Calculated properties

diamond (C), substitutional O next to substitutional O, charge +1, spin 1/2, about Cs symmetry, nucleus: C with 4 C at 1.53 to 1.55 Å, 2.33 Å from the atom with the most spin, mean of 2 alike by hybrid DFT (HSE06) => principal ¹³C hyperfine value (smallest in size) 39.1 MHz, principal ¹³C hyperfine value (middle in size) 39.4 MHz, principal ¹³C hyperfine value (largest in size) 52.3 MHz, core-polarization part of the isotropic ¹³C hyperfine coupling -3.53 MHz
hydroxylated α-cristobalite SiO<sub>2</sub>(101) (single silanols, 4.9 OH/nm²), band of the bend of NH bonded to C and Hf (the lower in wavenumber of 2 such; one mode per cell) at the reacting site after the step O-HfCl3* + MeNH2 → O-HfCl2(NHMe)* + HCl (earlier: HfCl4 binds at O-H and loses Cl as HCl), A<sub>cell</sub> = 1.6 nm² by rev-vdW-DF2 (remark: not checked against measurements; the product may have lower forms; less sure, as it couples to atoms that were held) => infrared intensity (per cell, field normal to the surface) 23 km/mol
fivefold-coordinated site on the α-AlF<sub>3</sub> (01-12) surface, reaction Al(CH3COO)2* + F* → Al vacancy + AlF(CH3COO)2(g) at a top Al atom (originally bonded to 5 F), A = 1.92 nm² per surface cell by rev-vdW-DF2//r²SCAN+rVV10 (remark: not checked against measurements; a state may be metastable) => desorption energy of the etch product 5.42 eV
gas-phase ligand exchange Sc(Me-amd)3 + BH3 → ScH(Me-amd)2 + BH2N(C(CH3)(NCH3))(CH3), Me-amd: N,N'-dimethylacetamidinate by r²SCAN-D4//ωB97X-D3(BJ) (remark: not checked against measurements; a lower saddle may exist) => transition-state enthalpy at 298 K (relative to the separated reactants, singlet path, step 1 of 2) -10.0 kJ/mol
α-Al<sub>2</sub>O<sub>3</sub>, substitutional Co on the Al site, charge +1, spin 1/2, about C3 symmetry, nucleus: Al with 6 O at 1.84 to 2.04 Å, 3.57 Å from the atom with the most spin, mean of 3 alike by hybrid DFT (HSE06) => quadrupole coupling eQVzz/h of ²⁷Al 3.45 MHz, field-gradient asymmetry η 0.23, net spin on the atom (in its Voronoi cell) 0.001 electrons
ZrSi<sub>2</sub> (zirconium silicide) [Cmcm, no. 63], substitutional Ge on the Si site, most favorable crystallographically distinct site by optB86b-vdW on r²SCAN geometries (remark: not checked against measurements) => solution energy (against bulk Ge and bulk Si) 0.06 eV
SiO2 on Si0.75Ge0.25(001) strained to Si, Si dangling bond (backed by two Si and one Ge, a centre of the Pb family) with added CH3 near the interface, 0.9 Å into the Si0.75Ge0.25 from interface 1 by DFT (r2SCAN) (remark: one site in one model; the site was built around H, so may be tight; a lower structure may be missing; its depth differs with its charge; not checked against measurements) => binding energy (positive if bound) relative to a free CH3 radical (charge 0 before and after) 2.93 eV, binding energy (positive if bound) relative to a free CH3 radical (Fermi level at the VBM of Si0.75Ge0.25) 2.93 eV, binding energy (positive if bound) relative to a free CH3 radical (Fermi level at mid-gap of Si0.75Ge0.25) 2.93 eV, binding energy (positive if bound) relative to a free CH3 radical (Fermi level at the CBM of Si0.75Ge0.25) 2.70 eV
CuInP<sub>2</sub>S<sub>6</sub>-type AgScP<sub>2</sub>S<sub>6</sub> monolayer, upward dipole, relaxed starting from a polar structure by DFT (r2SCAN) (remark: not checked against measurements; it has no polar well) => computed band gap 2.3 eV
AlN(10-10), with one NH2 on each top Al and one H on each top N, band of the bend of NH bonded to Al and Hf (mixed with the Al-N stretch of NH2 bonded to Al; the lower in wavenumber of 2 such; one mode per cell) at the reacting site after the step N-H* + HfCl4 → N-HfCl3* + HCl, 0.9 nm² cell by DFT (PBEsol) (remark: not checked against measurements; the product may have lower forms; rough, from few k-points) => infrared intensity (per cell, summed over both in-plane directions) 71 km/mol
hydroxylated monoclinic ZrO<sub>2</sub>(-111) surface (4.5 bridging OH/nm²), N atom (bonded to 2 C and Hf; one of 2 alike) of intact adsorbed Hf(NEtMe)4, adsorbed at an areal density of 0.75/nm² by r²SCAN ΔSCF on r²SCAN+rVV10 geometries (remark: not checked against measurements; at best metastable, as a reacted form is lower; a bond of the surface opens) => core-level N 1s binding-energy shift (relative to N bonded to 2 C and Hf in gaseous Hf(NEtMe)4) -0.95 eV, initial-state part of the N 1s shift (relative to N bonded to 2 C and Hf in gaseous Hf(NEtMe)4) -0.06 eV, final-state (screening) part of the N 1s shift (relative to N bonded to 2 C and Hf in gaseous Hf(NEtMe)4) -0.89 eV
the gas-phase dissociative electron attachment e⁻ + SiI(NMe2)2 → SiI(NMe2)⁻ + NMe2 by CCSD(T)//ωB97X-D3(BJ) (remark: not checked against measurements) => thermochemical threshold energy at 0 K 1.35 eV
the reaction Al(N(CH3)2)3* + CuCl* → Al(N(CH3)2)3Cl* + Cu* on Al/Cu-terminated θ-CuAl2(101) by rev-vdW-DF2 (remark: this method missed its lab check; the surface itself rearranges) => activation barrier from the separately adsorbed reactants 1.18 eV
monoclinic HfO2 [P21/c], W on Hf's site next to a vacancy of Hf, charge -3, spin 1/2, about C1 symmetry, nucleus: W with 7 O at 1.81 to 2.31 Å, part of the defect and with the most spin by r²SCAN on HSE06 geometries => net spin on the atom (in its Voronoi cell) 0.708 electrons
a shorted capacitor of wurtzite ZnO (0001) between Ti-ended TiN(111) electrodes, 8 cation planes thick, rock-salt TiN strained to fit the film, single domain by PBEsol on r²SCAN+rVV10 geometries (remark: the same calculation in HSE06 missed its lab check; an interface reacted; sensitive to the k-mesh; carriers spilled into the film in r2SCAN+rVV10, so barriers and fields reflect a pinned band edge, not the interface) => electron barrier (interface that the polarization points away from) -1.27 eV, electron barrier (interface that the polarization points toward) -0.84 eV, hole barrier (interface that the polarization points away from) 1.97 eV, hole barrier (interface that the polarization points toward) 1.54 eV
amorphous gallium zinc oxide with an atomic Ga:Zn ratio of 1:2, O atom (bonded to 3 Zn at 1.91 to 1.95 Å), pristine structure from quench run 4 by HSE06 on r²SCAN geometries (remark: such values missed their lab check; a learned potential made the glass) => quadrupole coupling C_Q of ¹⁷O 2.67 MHz
Si(100)-(2×1), with one OH and one H on each dimer, and every OH on the same side of the row, band of the bend of OH bonded to Si (mixed with the Si-O stretch of OH bonded to Si; motion of the slab's own bonds; one mode per cell) at the reacting site after the step O-H* + HfCl4 → O-HfCl3* + HCl, 1.2 nm² cell by DFT (PBEsol) (remark: the product may have lower forms) => harmonic wavenumber 862 cm-1
MgZnO2 (Pmc21) with In on 12.5% of the Zn sites (2.6×10²¹ cm⁻³), ordered alloy, periodic array of neutral dopants, at the undoped r2SCAN lattice, no spin-orbit coupling by TASK on r²SCAN geometries (remark: not checked against measurements) => number of free electrons per dopant 1
deprotonation of [Pt(C<sub>2</sub>H<sub>8</sub>N<sub>2</sub>)(H<sub>2</sub>O)<sub>2</sub>]²⁺ in water to give [Pt(C<sub>2</sub>H<sub>8</sub>N<sub>2</sub>)(OH)(H<sub>2</sub>O)]⁺ and H⁺, ligand, in any protonation state: ethylenediamine by LC-ωPBE-D3(BJ)/SMD//B3LYP-D4 with no outer waters and a literature proton hydration energy (remark: the same calculation in ωB97M-V/SMD missed its lab check; the method's mean absolute error on like measurements is 4.1 log units) => pKa at 25 °C 4.5
SiMe3Cl adsorbed on bare Ge(111), with adatoms and rest atoms (2×2), coverage 0.60 × 10¹⁴ cm⁻², molecular state by r²SCAN+rVV10 (remark: this method missed its lab check) => adsorption energy (negative if bound) -0.45 eV
HfC (hafnium carbide) [Fm-3m, no. 225], under uniaxial tension along [111], all other stress components relaxed by DFT (r2SCAN) => lowest phonon frequency (over a small supercell's wavevectors without the translations, negative if imaginary, at 12.5% tensile strain) 1.87 THz, lowest phonon frequency (over a small supercell's wavevectors without the translations, negative if imaginary, at 15% tensile strain) 1.07 THz
non-crystalline In–Ga–Zn oxide with [In]:[Ga]:[Zn] = 2:3:1, O atom (bonded to 1 Ga and 3 Zn; 3.30 Å from the defect) at an O vacancy (charge +2; the missing O was bonded to 2 Ga and 1 Zn; nearest metals Ga at 1.7 Å, Ga at 2.3 Å, Zn at 2.5 Å, Ga at 3.4 Å and Zn at 3.7 Å) by HSE06 on r²SCAN geometries (remark: such values missed their lab check; a learned potential made the glass; includes a lasting rearrangement of the glass; the sign means little, as η is near 1) => quadrupole coupling C_Q of ¹⁷O -2.17 MHz
Ru(acac)3* → Ru(acac)2* + acac* on O-precovered Ru(10-15) (5.9 O/nm²), 1.69 nm² cell, acac: acetylacetonate by harmonic transition-state theory on RPBE//rev-vdW-DF2 (remark: the layer rearranges into a higher form than its reference, and a lower one may exist; the search may have missed a lower arrangement of the layer; may be too fast, as any rise to the separated fragments isn't counted; the reactant is unbound in this method, so this means little) => log10 of the forward rate constant in s⁻¹ (200 °C) 8.1, log10 of the forward rate constant in s⁻¹ (300 °C) 9.0, log10 of the forward rate constant in s⁻¹ (400 °C) 9.7
AbBcBbA BcCaCcB-stacked bilayer MoSi<sub>2</sub>N<sub>4</sub> with parallel layer orientation, out-of-plane pressure of 4 GPa, stacking labeled bottom to top, anions in uppercase by rev-vdW-DF2 (remark: not checked against measurements) => valence band maximum relative to the vacuum above -5.214 eV, conduction band minimum relative to the vacuum above -3.796 eV
ZrCl<sub>4</sub> on OH/H-terminated GaAs(110), one OH per top Ga and one H per top As, coverage 0.74 per nm², reacted: split into ZrCl3 (on O) and Cl (on Ga), 1 Zr-Cl bond opened by rev-vdW-DF2//r²SCAN+rVV10 (remark: not checked against measurements; the surface is metastable, as it has a lower form; other products may be lower) => reactive adsorption energy from the gas (negative if exothermic) -1.80 eV
hexagonal BN, substitutional O on the N site next to H in an interstitial position, at the measured lattice, charge +1, spin 1/2, about Cs symmetry, nucleus: H with 1 B at 1.35 Å, part of the defect and with the most spin by DD-PBE0 on HSE06 geometries => isotropic ¹H hyperfine coupling a 755 MHz, axial ¹H hyperfine coupling b (A∥ = a + 2b) 13.4 MHz, net spin on the atom (in its Voronoi cell) 0.348 electrons
wurtzite ZnO with Cd on 8.33% of the cation sites, (0001) film at -1% biaxial strain, one quasi-random Zn44Cd4O48 cell, uniform polarization reversal through the layered hexagonal structure by r²SCAN+rVV10 (remark: not checked against measurements) => switching barrier 288.1 meV per formula unit, energy of the reversed state relative to the start, with the dopants left in place 0.0 meV per formula unit, spontaneous polarization (half the charge switched along c) 87.9 μC/cm²
oxygen vacancy with incorporated chlorine near the interface between amorphous Al<sub>2</sub>O<sub>3</sub> and the amorphous SiO<sub>2</sub> beneath it, 0.6 Å into the a-Al<sub>2</sub>O<sub>3</sub> from interface 1 by DFT (r2SCAN) (remark: one site in one model; a lower structure may be missing; not checked against measurements) => binding energy (positive if bound) relative to a free Cl atom (Fermi level at the VBM of amorphous Al2O3) 2.00 eV
NiSi<sub>2</sub> (nickel silicide) [Fm-3m, no. 225], randomly distributed substitutional Co on Ni sites, 36% of Ni sites, equivalent to 12.1 per 100 total lattice sites by LDA on PBEsol geometries => density of states at the Fermi level 0.14 states/(eV atom)
reactant complex of the gas-phase oxidative addition Ru(Me-amd)2(CO) + Si2H6 → Ru(Me-amd)2(SiH3)2(CO), singlet; Me-amd: N,N'-dimethylacetamidinate by ωB97M-V//ωB97X-D3(BJ) (remark: not checked against measurements) => enthalpy at 298 K relative to the separated reactants -104.3 kJ/mol
N substituting for O near the a-Al<sub>2</sub>O<sub>3</sub>/a-InGaZnO<sub>4</sub> interface, 6.5 Å into the a-InGaZnO<sub>4</sub> from interface 1 by DFT (r2SCAN) (remark: one site in one model; the glass itself may hold the carrier; includes a wider rearrangement of the stack; a lower state of another sort isn't counted; an unsure charge correction; its depth differs with its charge; the same calculation in HSE06 missed its lab check) => transition level above valence band of amorphous InGaZnO4 (+7/+5) 0.33 eV, transition level above valence band of amorphous InGaZnO4 (+5/+3) 0.78 eV
HfO2/SiO2 on Si(110), interstitial H (charge -1; 0.6 Å into the amorphous SiO2 from the SiO2/HfO2 interface nearest the channel's lower face; nearest its centre are H at 0.0 Å, Hf at 2.0 Å and O at 2.2 Å) in a stack by PBEsol on HSE06 geometries (remark: atoms' shifts narrowly missed their lab check; one small model of the interface) => initial-state Hf 4f binding-energy shift caused by the defect (one atom 2.0 Å from the defect's centre) -0.43 eV, initial-state O 1s binding-energy shift caused by the defect (one atom 2.2 Å from the defect's centre) -0.07 eV, initial-state Hf 4f binding-energy shift caused by the defect (one atom 2.3 Å from the defect's centre) -0.22 eV, initial-state O 1s binding-energy shift caused by the defect (one atom 2.3 Å from the defect's centre) -0.75 eV, initial-state O 1s binding-energy shift caused by the defect (one atom 2.7 Å from the defect's centre) -0.34 eV, initial-state Si 2p binding-energy shift caused by the defect (one atom 2.8 Å from the defect's centre) -0.43 eV
structurally rearranged amorphous Si<sub>3</sub>N<sub>4</sub> surface bearing NH<sub>2</sub> and NH groups, one impact of a neutral 25 eV H atom, normal incidence, impact parameters 1.12 Å to N (4.2 Å deep) and 0.41 Å to Si (5.2 Å deep), slab at 0 K, depth measured from the topmost host atom, positive inward by r²SCAN molecular dynamics (remark: one trajectory, not a mean; a learned potential made the glass) => kinetic energy of the projectile (at 5.6 fs) 24.85 eV, kinetic energy of the projectile (at 6.5 fs) 24.04 eV, kinetic energy of the projectile (at 8.5 fs) 6.47 eV, kinetic energy of the projectile (at 13.1 fs) 20.12 eV, kinetic energy of the projectile (at 20 fs) 20.42 eV, kinetic energy of the projectile (at 26.2 fs) 16.40 eV